Calculated properties

At the HSE06 level, Ca2Co4B4ON (Cmmm) shows a bulk modulus K of 200 GPa.
At the PBEsol level, RuRh3 (Pmmm) shows a bulk modulus K of 309 GPa.
At the PBEsol level, the yttrium nickel phosphide YNiP2 (I-4m2) shows a bulk modulus K of 134 GPa.
At the rigid-ion Morse (force field) level, MgZnGe2O6 (R3) shows a bulk modulus K of 189 GPa.
According to SevenNet-0 (machine-learned potential), intermetallic Y2Ru3Pt (R-3m) has a bulk modulus K of 182 GPa.
According to PBEsol, Ru3Rh2Al5 (P2/m) has a bulk modulus K of 217 GPa.
At the MACE-MPA-0 (machine-learned potential) level, CaAgPO4 (I-4) shows a bulk modulus K of 54 GPa.
At the PBEsol level, Li2ZnGeTe4 (I-4) shows a bulk modulus K of 29 GPa.
According to PET-OMat-S (machine-learned potential), Ba2H2BrCl3 (Pm) has a bulk modulus K of 27 GPa.
At the PBEsol level, intermetallic Zr2ZnAl (Pmmm) shows a bulk modulus K of 110 GPa.
At the PBEsol level, the francium lead chloride Fr2PbCl4 (I4/mmm) shows a bulk modulus K of 19 GPa.
According to HISS+SOC, Ca4BiSeSI (I-4m2) has a bulk modulus K of 40 GPa.
According to HSE06, the titanium vanadium aluminum carbide Ti3VAl2C2 (P3m1) has a bulk modulus K of 167 GPa.
At the LDA level, Ti2CN4 (P-3m1) shows a bulk modulus K of 199 GPa.
According to PBEsol, SrCu2Ge (R-3m) has a bulk modulus K of 63 GPa.
At the SevenNet-0 (machine-learned potential) level, Na2HOBr (P2_1/m) shows a bulk modulus K of 22 GPa.
According to PBEsol, Na2LiTaO4 (Cm) has a bulk modulus K of 62 GPa.
According to GFN1-xTB (tight binding), the gallium indium arsenide Ga4InAs5 (I-4m2) has a bulk modulus K of 59 GPa.
At the PET-OMAD-S (machine-learned potential) level, the magnesium copper silicide Mg2CuSi2 (P4/mbm) shows a bulk modulus K of 79 GPa.
According to PBEsol, Zr10AgAu (C2/m) has a bulk modulus K of 105 GPa.
At the rVV10 level, GaBrI2 (Cm) shows a bulk modulus K of 13 GPa.
According to PET-OMAD-S (machine-learned potential), BeMg3S2Se2 (R3m) has a bulk modulus K of 56 GPa.
According to PET-OMAD-S (machine-learned potential), CuGeAsTe (R3m) has a bulk modulus K of 61 GPa.
According to PET-MAD-S 1.6 (machine-learned potential), Cs5ClI4 (Immm) has a bulk modulus K of 9 GPa.